The (001) surface of tetragonal IrPt8 [I4/mmm, no. 139] (film thickness 3.9 Å) was studied in HSE06 hybrid DFT, where its density of states within about 0.2 eV of the Fermi level equals 0.946 states/eV per atom.
Within HSE06 hybrid DFT, the (101) surface of Hf5Fe4Pd [P4/mmm] (12.1 Å film) is found to have a density of states within about 0.2 eV of the Fermi level of 0.359 states/eV per atom.
Within r2SCAN meta-GGA, the (10-11) surface of rhombohedral WPd4 [R-3m, no. 166] (film thickness 7.1 Å) is found to have a density of states within about 0.2 eV of the Fermi level of 1.318 states/eV per atom.
monoclinic V2CuGa [P21/m, no. 11] was studied in r2SCAN+SOC, where its density of states within about 0.2 eV of the Fermi level equals 0.549 states/eV per atom.
The (100) surface of tetragonal LaCo2SiP [I4mm, no. 107] (film thickness 5.9 Å) was studied in GGA-PBEsol, where its density of states within about 0.2 eV of the Fermi level equals 0.721 states/eV per atom and its largest spin moment on one atom equals 0.000 μB.
Within GGA-PBEsol, the (001) surface of monoclinic Pt3Sn4 [C2/m, no. 12] (film thickness 5.4 Å) (remark: doubtful) is found to have a density of states within about 0.2 eV of the Fermi level of 0.653 states/eV per atom.
Within r2SCAN meta-GGA, the (100) surface of Pt4Ni5 [I4/mmm] (7.8 Å film) is found to have a density of states within about 0.2 eV of the Fermi level of 0.842 states/eV per atom, a spin polarisation near the Fermi level of -55.41 % and a largest spin moment on one atom of 1.043 μB.
Within r2SCAN meta-GGA, the (100) surface of orthorhombic Co2N [Pnnm, no. 58] (film thickness 6.3 Å) (remark: doubtful: the average over energy may be far from the value at the Fermi level itself, and can even change the other way) is found to have a density of states within about 0.2 eV of the Fermi level of 0.943 states/eV per atom.
The (101) surface of Fe5Co3Pd2 [P4/mmm] (10.8 Å film) was studied in r2SCAN meta-GGA, where its density of states within about 0.2 eV of the Fermi level equals 0.431 states/eV per atom, its spin polarisation near the Fermi level equals -38.97 % and its largest spin moment on one atom equals 3.363 μB.
A (100) film of HfTi2O (about 9 Å thick (on the ordered crystal's own axes), with Ge for the outermost Ti) was studied in GGA-PBEsol, where its density of states within about 0.2 eV of the Fermi level equals 0.647 states/eV per atom.
orthorhombic WCo3 [Pmmn, no. 59] was studied in r2SCAN meta-GGA, where its density of states within about 0.2 eV of the Fermi level equals 0.562 states/eV per atom, its spin polarisation near the Fermi level equals -3.02 % and its largest spin moment on one atom equals 1.287 μB.
The (110) surface of cubic Cs2OsCl6 [Fm-3m, no. 225] (film thickness 10.8 Å) was studied in GGA-PBEsol, where its density of states within about 0.2 eV of the Fermi level equals 0.764 states/eV per atom, its spin polarisation near the Fermi level equals -99.99 % and its largest spin moment on one atom equals 1.465 μB.